DFT results

* FeCoPt₄Ni₆ in Immm: EAM (force field) K_0 201 GPa
* Mn₂CoZn in F4̄3m: PBEsol (remark: doubtful) K_0 160 GPa
* CuZnGaS3 in Cm: PET-OMat-S (machine-learned potential) K_0 72 GPa
* ordered Bi₂S₀.₅TeSe₁.₅ in Cm: GFN1-xTB (tight binding) K_0 55 GPa
* ordered Ag₂Si₀.₅Ge₀.₅Te₃ in Cm: PET-OMat-S (machine-learned potential) K_0 39 GPa
* Ni₁₂AlAgCu₂ in P1̄: SevenNet-l3i5 (machine-learned potential) K_0 194 GPa
* VRu₂Zn in Immm: PBEsol K_0 254 GPa
* Ca₆SnSiNF in F4̄3m: LDA K_0 58 GPa
* Zr₄In₂N in I4₁/amd: SevenNet-l3i5 (machine-learned potential) K_0 114 GPa
* Cu2SnCl6 in R-3: vdW-DF-cx K_0 23 GPa
* Y3Ir2RhZn3 in P-62m: PET-OMAD-S (machine-learned potential) K_0 115 GPa
* MoMnFeAl in F4̄3m: PBEsol K_0 250 GPa
* Ca₄Cu₂SO₅ in C2/m: MACE-MPA-0 (machine-learned potential) K_0 82 GPa
* ZnGa₂SnN₄ in Pmm2: GAM K_0 128 GPa
* MnSn₄Te₅ in I4: PBEsol (remark: not the ground state) K_0 45 GPa
* Nb₄VMn₅ in P4/mmm: PBEsol K_0 242 GPa
* K₃InBr₄ in I4/mmm: PBEsol K_0 17 GPa
* V₄Cr₅ in I4/mmm: PET-OMat-S (machine-learned potential) K_0 208 GPa
* Cs₂PdTe₂ in Pbam: HISS K_0 23 GPa
* Ti₄FePd₃ in P4/mmm: EAM (force field) K_0 124 GPa
* Mn₅Fe₂Ni₃ in P4/mmm: SevenNet-l3i5 (machine-learned potential) K_0 179 GPa
* MnFe₂Ni in R3̄m: PET-OMat-S (machine-learned potential) K_0 83 GPa
* Ta₃Ru₄Al in P4/mmm: MACE-MPA-0 (machine-learned potential) K_0 241 GPa
* Fe₂CoPd₃ in P4/mmm: PET-OMat-S (machine-learned potential) K_0 143 GPa
* WPd₅Cu₄ in P4/mmm: PBEsol K_0 200 GPa
* ordered Ba₁.₅Sr₀.₅SnO₄ in Amm2: rigid-ion Morse (force field) K_0 102 GPa
* MgPb6S7 in C2/m: PBEsol K_0 57 GPa
* LaYNi4Sn2 in P-6m2: PET-OMat-S (machine-learned potential) K_0 89 GPa
* Rb₂CaZn₂S₄ in C2/m: PBEsol K_0 33 GPa
* WRu₃ in I4/mmm: PBEsol K_0 338 GPa
* RhIn2 in Fm-3m: PET-MAD-S 1.6 (machine-learned potential) K_0 102 GPa
* ordered Hf₀.₅Ti₁.₅Pt₃Ni₃ in Fmm2: MACE-MPA-0 (machine-learned potential) K_0 223 GPa